Computed values

| formula | space group | system | functional | result |
|---|---|---|---|---|
| triclinic B1 Cd36 S12 Se24 | P1, triclinic | nonmagnetic calculation | r2SCAN+rVV10 | energy of formation -0.7 eV per atom |
| hexagonal B3 Ni7 | P6$_{3}$mc, hexagonal | (11$\bar{2}$2) facet, nonmagnetic calculation | DFT (r2SCAN) | surface energy 2.5 J/m² |